DFT-PBEsol gives a F-on-O substitution (5-fold site) in trigonal CrLiRbO₄ (No. 159) (1-in-24 replacement) (remark: doubtful: the cell's symmetry or starting geometry may have kept it from a lower structure) a calculated electronic gap between occupied and empty levels of 0.000 eV.
hybrid DFT (HSE06) gives Cl substituting for O in Li6UO6 (R-3m) (1 in 24) a calculated electronic gap between occupied and empty levels of 1.927 eV, a total spin magnetic moment of the cell of 1 μB and a largest local spin magnetic moment μ_spin of 1.079 μB.
DFT (r2SCAN) predicts that a Sb-on-Hg substitution in trigonal HgCd₅SeTe₅ (No. 156) (1-in-4 replacement) (remark: doubtful: the moment doesn't fit the electron count, so bands are partly filled on this k-mesh) has a calculated electronic gap between occupied and empty levels of 0.000 eV.
HISS predicts that a Rh-on-Ge substitution in LiNbO3-type ZnGeO₃ (No. 161) (1-in-8 replacement) has a calculated electronic gap between occupied and empty levels of 2.698 eV, a total spin magnetic moment of the cell of 1 μB and a largest local spin magnetic moment μ_spin of 0.678 μB.
hybrid DFT (HSE06) gives Ru substituting for Hg in stannite Cu2HgSiTe4 (I-42m) (1 in 4) (remark: doubtful: the k-mesh, or the interpolation on it, may be too coarse) a calculated electronic gap between occupied and empty levels of 0.000 eV.
WC gives tetragonal SnGe₉Si₂ (No. 115) a calculated electronic gap between occupied and empty levels of 0.000 eV.
hybrid DFT (HSE06) gives a S-on-P substitution (site 1 of 4) in orthorhombic Al₈P₅Sb₃ (No. 38) (1-in-20 replacement) a calculated electronic gap between occupied and empty levels of 0.000 eV.
BEEF-vdW gives ScAsSe (Pnma) a calculated electronic gap between occupied and empty levels of 0.148 eV.
AM05 predicts that Y substituting for Ba in BaSrSi (Pnma) (1 in 8) has a calculated electronic gap between occupied and empty levels of 0.000 eV.
HSE06+D3(BJ) predicts that a neutral vacancy on the Se sublattice (site 3 of 3) in monoclinic Hf₂Se₃Te (No. 10) (supercell size: 24 atoms) (remark: doubtful: the moment doesn't fit the electron count, so bands are partly filled on this k-mesh) has a calculated electronic gap between occupied and empty levels of 0.000 eV, a total spin magnetic moment of the cell of 1.25 μB and a largest local spin magnetic moment μ_spin of 0.146 μB.
hybrid DFT (HSE06) predicts that trigonal Mo₃TiSe₄Te₄ (No. 156) has a calculated electronic gap between occupied and empty levels of 0.027 eV.
DFT (LDA) predicts that a Zn-on-Ga substitution (site 1 of 7) in rhombohedral AlGa₇P₈ (No. 160) (1-in-21 replacement) has a calculated electronic gap between occupied and empty levels of 0.000 eV.
HSE12 predicts that antiperovskite InTi₃N has a calculated electronic gap between occupied and empty levels of 0.000 eV.
mBEEF predicts that In6P2As3Sb (P-4m2) has a calculated electronic gap between occupied and empty levels of 0.057 eV.
DFT (LDA) predicts that a Cr-on-Pt substitution (site 2 of 2) in monoclinic Pt₂SnHfSe₈ (No. 10) (1-in-4 replacement) (remark: doubtful: the moment doesn't fit the electron count, so bands are partly filled on this k-mesh) has a calculated electronic gap between occupied and empty levels of 0.000 eV.
DD-r2SCANH gives a H-on-O substitution (site 2 of 3) in monoclinic SnSrO₃ (No. 11) (1-in-18 replacement) a calculated electronic gap between occupied and empty levels of 2.759 eV, a total spin magnetic moment of the cell of 1 μB and a largest local spin magnetic moment μ_spin of 0.213 μB.
DFT (r2SCAN) predicts that a neutral vacancy on the Si sublattice in orthorhombic SnMg₂SiN₄ (No. 17) (supercell size: 32 atoms) has a calculated electronic gap between occupied and empty levels of 0.321 eV.
PBEsol0 predicts that a neutral Li interstitial in M-carbon (C) (C2/m) (32-atom cell) has a calculated electronic gap between occupied and empty levels of 1.893 eV, a total spin magnetic moment of the cell of 1 μB and a largest local spin magnetic moment μ_spin of 0.255 μB.
hybrid DFT (HSE06) gives a Sc-on-Y substitution (site 2 of 4) in orthorhombic NiPdY₆ (No. 26) (1-in-24 replacement) a calculated electronic gap between occupied and empty levels of 0.000 eV.
DFT (r2SCAN) predicts that a neutral vacancy on the Al sublattice in Ruddlesden-Popper Al₂Gd₂SrO₇ (supercell size: 48 atoms) has a calculated electronic gap between occupied and empty levels of 0.000 eV.
TM gives Ga substituting for Ge in SnGe2As4 (P-42m) (1 in 8) a calculated electronic gap between occupied and empty levels of 0.000 eV.
hybrid DFT (HSE06) predicts that Bi substituting for Hg in HgTe (P3221) (1 in 12) has a calculated electronic gap between occupied and empty levels of 0.000 eV.
DD-RSH-CAM predicts that a Br-on-O substitution in spinel Mg₂GeO₄ (1-in-32 replacement) has a calculated electronic gap between occupied and empty levels of 3.008 eV, a total spin magnetic moment of the cell of 1 μB and a largest local spin magnetic moment μ_spin of 0.300 μB.
GFN1-xTB (tight binding) predicts that a neutral interstitial H atom in rhombohedral SnGe₁₃ (No. 160) (supercell size: 42 atoms) has a calculated electronic gap between occupied and empty levels of 0.000 eV.
hybrid DFT (HSE06) gives a neutral vacancy on the H sublattice (site 4 of 4) in a sheet of CuC₃NH₄I (supercell size: 40 atoms) a calculated electronic gap between occupied and empty levels of 1.305 eV, a total spin magnetic moment of the cell of 1 μB and a largest local spin magnetic moment μ_spin of 0.128 μB.
hybrid DFT (HSE06) predicts that a neutral B interstitial in tetragonal Mg₃BN₃ (No. 123) (supercell size: 56 atoms) has a calculated electronic gap between occupied and empty levels of 1.004 eV, a total spin magnetic moment of the cell of 1 μB and a largest local spin magnetic moment μ_spin of 0.071 μB.
hybrid DFT (HSE06) gives a Mg-on-Si substitution (site 4 of 11) in monoclinic Ge₃Si₁₁ (No. 8) (doped with 9.09% magnesium) a calculated electronic gap between occupied and empty levels of 0.000 eV.
DFT-PBEsol gives monoclinic AlGa₄InSb₆ (No. 3) a calculated electronic gap between occupied and empty levels of 0.082 eV.
hybrid DFT (HSE06) gives a neutral vacancy on the O sublattice (site 4 of 4) in triclinic Na₂SVO₄F₃ (No. 2) (supercell size: 44 atoms) a calculated electronic gap between occupied and empty levels of 3.194 eV, a total spin magnetic moment of the cell of 8 μB and a largest local spin magnetic moment μ_spin of 1.644 μB.
DFT-PBEsol gives As substituting for Te in ZnGaAlSe3Te (P1) (1 in 5) a calculated electronic gap between occupied and empty levels of 0.068 eV.
r2SCANh gives cubic TlNaFr₂Cl₆ (No. 225) a calculated electronic gap between occupied and empty levels of 3.075 eV.
hybrid DFT (HSE06) gives a neutral O vacancy (next to 5 Li and 1 Np) in Li4NpO5 (I4/m) (30-atom cell) a calculated electronic gap between occupied and empty levels of 0.330 eV, a total spin magnetic moment of the cell of 5 μB and a largest local spin magnetic moment μ_spin of 1.659 μB.